Within PET-OMAD-S+D3(BJ) (machine-learned potential), CdI2-type NiO2 is found to have a lowest optical phonon at the zone centre (negative if imaginary) of 481.6 cm⁻¹.
Within MACE-MPA-0 (machine-learned potential), Sn4InCuAu2 [P2/m] is found to have a lowest optical phonon at the zone centre (negative if imaginary) of -28.10 cm⁻¹.
Al5CuNi3Rh [P4mm] was studied in SevenNet-0 (machine-learned potential), where its lowest optical phonon at the zone centre (negative if imaginary) equals 51.91 cm⁻¹.
Within PET-OMat-S (machine-learned potential), Ni6FeMn [P4/mmm] is found to have a lowest optical phonon at the zone centre (negative if imaginary) of 156.2 cm⁻¹.
BiMg2 [Fm-3m] was studied in DFT (PBE), where its lowest optical phonon at the zone centre (negative if imaginary) equals 138.6 cm⁻¹.
CuSe [P4/nmm] (biaxially strained by +1.6% in the (001) plane) was studied in DFT-LDA, where its lowest optical phonon at the zone centre (negative if imaginary) equals 98.87 cm⁻¹.
Within DFT (r2SCAN), hexagonal diamond Si [P63/mmc] (biaxially strained by +2.4% in the (0001) plane) is found to have a lowest optical phonon at the zone centre (negative if imaginary) of 109.6 cm⁻¹.
AlGa2In3P6 [P3m1] was studied in GFN1-xTB (tight binding), where its lowest optical phonon at the zone centre (negative if imaginary) equals 32.64 cm⁻¹.